Simulation summary

orthorhombic Be1 Cl3 Rb1 (010) (space group Cmc2$_{1}$), 6.9 Å film by LDA => ionization potential 6.68 eV
16H polytype of cadmium(II) iodide (space group P6$_{3}$mc), 2D form, 2 layers by LDA => ionization potential 6.38 eV
monoclinic Bi1 Lu1 O4 (001) (space group P2$_{1}$/c), 7.6 Å film by HSE => ionization potential 7.30 eV
monoclinic N2 O1 Zr2 (110) (space group C2/m), 11.7 Å film by r²SCAN => ionization potential 5.03 eV
H2 S2 Se1 Th2, 2D form by rev-vdW-DF2+U => ionization potential 7.32 eV
PbSnS2 (space group C2/m), (010) surface, 12.3 Å film by WC (remark: doubtful: the cells may differ in a second way, such as a distortion that only some of them made, so their differences needn't come from the stated change) => ionization potential 4.30 eV
Be2HgZn3S6 (space group C2), (100) surface, 5.6 Å film by GGA-PBEsol => ionization potential 6.09 eV
barium aluminum sulfide, film, in (100) orientation,, about 8 Å thick (on the ordered crystal's own axes), with O for the outermost S by optB88-vdW => ionization potential 5.81 eV
triclinic Ag2 Co1 F6 Pd1 (110) (space group P-1), 6.4 Å film by GGA-PBEsol => ionization potential 6.75 eV
monoclinic S7 Se1 Sn2 Zr2 (space group Pm), 2D form, 1 layer by r2SCAN+D3(BJ) => ionization potential 6.83 eV
tetragonal Br1 Cl3 Cs2 Sn1 (100) (space group I4mm), 8.2 Å film by r²SCAN => ionization potential 4.75 eV
orthorhombic lutetium orthoaluminate (001) (space group Pnma), 10.2 Å film by GGA-PBEsol => ionization potential 6.18 eV
Ba2MgAsSb, (100) film, about 10 Å thick (on the ordered crystal's own axes), with Sr for the outermost Ba by LDA => ionization potential 3.88 eV
Br6 Cr1 Mg1 Rb1, film, in (11-20) orientation,, about 10 Å thick, with Cl for the outermost Br by WC => ionization potential 5.96 eV
rhombohedral ordered MgS$_{0.5}$Te$_{0.5}$ (11-20) (space group R3m), 6.4 Å film by HSE => ionization potential 6.16 eV
triclinic Cd3 Hg2 S1 Te4 (010) (space group P1), 4.5 Å film by vdW-DF2 => ionization potential 5.57 eV
trigonal Al3 As1 Ga1 P3 (11-20) (space group P3m1), 3.9 Å film by HISS => ionization potential 6.63 eV
lithium tungsten oxide-IV (100), 9.8 Å film by sX-LDA => ionization potential 7.17 eV
tetragonal Ag1 Se2 Y1 (100) (space group P-42$_{1}$m), 6.6 Å film by GGA-PBEsol => ionization potential 5.94 eV
Cs5AuAs2 (space group R-3m), (11-20) surface, 12.3 Å film by HSE12 => ionization potential 2.00 eV
hexagonal Ba1 Cd1 O1 S1 (11-20) (space group P6$_{3}$mc), 4.2 Å film by PBEsol+D3 => ionization potential 4.22 eV
wolframite-type gallium orthoniobate (001), 12.4 Å film by r²SCAN => ionization potential 7.14 eV
ordered MoS$_{0.5}$Se$_{1.5}$, 2D form by r²SCAN (remark: doubtful) => ionization potential 5.86 eV
trigonal Mg1 N2 Zn2 (10-11) (space group P-3m1), 12.8 Å film by r²SCAN => ionization potential 3.86 eV
Cu2HgSiSSe3 (space group Cm), (010) surface, 12.0 Å film by r²SCAN => ionization potential 5.57 eV
trigonal La1 Li2 Na1 P2 (11-20) (space group P-3m1), 8.6 Å film by MS0 => ionization potential 3.81 eV
monoclinic Ge1 Sb1 Se1 (space group C2/m), 2D form, 1 layer by r2SCAN+rVV10 => ionization potential 4.76 eV
rhombohedral cadmium carbodiimide (11-20) (space group R-3m), 15.9 Å film by HSE => ionization potential 5.55 eV
triclinic Au1 O6 Sc3 (100) (space group P-1), 9.6 Å film by r2SCAN+D3(BJ) => ionization potential 5.91 eV
BaFeO6I (space group P312), (11-20) surface, 7.9 Å film by HSE (remark: not the ground state) => ionization potential 6.78 eV
rhombohedral Be1 Cd2 S4 Zn1 (11-20) (space group R3m), 7.7 Å film by HSE => ionization potential 6.70 eV
half-Heusler VRuSb (110), 12.7 Å film by MVS => ionization potential 4.47 eV